Calculated properties

1. monoclinic Cd₄HgTe₂Se₃ [Cm]: PBEsol mixing enthalpy with respect to Imm2 Cd₄HgTe₅ and Imm2 Cd₄HgSe₅ 12.39 meV atom⁻¹